r²SCAN predicts that Mg2Te3O8 (C2/c) has a G-modulus of 35 GPa and an E-modulus of 86 GPa. r²SCAN gives Y2AuIn (Fm-3m, No. 225) a G-modulus of 31 GPa and an E-modulus of 82 GPa. r²SCAN+rVV10 predicts that LiMgPtGa (P-3m1, No. 164) has a G-modulus of 32 GPa and an E-modulus of 84 GPa. r²SCAN+rVV10 predicts that Ag4Nb5MoO15F5 (P1) has a G-modulus of 28 GPa and an E-modulus of 75 GPa. r²SCAN predicts that Rh2TiGe (I4/mmm, No. 139) has a G-modulus of 79 GPa and an E-modulus of 211 GPa. r²SCAN predicts that TiNb15Co16Ge12Si4 (I-43m, No. 217) has a G-modulus of 105 GPa and an E-modulus of 267 GPa. GGA-PBEsol predicts that TiTaN3 (Cmcm, No. 63) has a G-modulus of 147 GPa and an E-modulus of 377 GPa. r²SCAN gives IrPt8Zn2Al (P4/mmm, No. 123) a G-modulus of 90 GPa and an E-modulus of 240 GPa. r²SCAN predicts that Hg4Hf5N4 (R-3m, No. 166) has a G-modulus of 34 GPa and an E-modulus of 93 GPa. r²SCAN predicts that Hf12Re3Os6Ag5 (Cmmm, No. 65) has a G-modulus of 90 GPa and an E-modulus of 232 GPa. LDA gives TiPt5Si (P4/mmm) a G-modulus of 114 GPa and an E-modulus of 298 GPa. r²SCAN+rVV10 predicts that Cs3BAs2 (C2/c, No. 15) has a G-modulus of 7 GPa and an E-modulus of 18 GPa.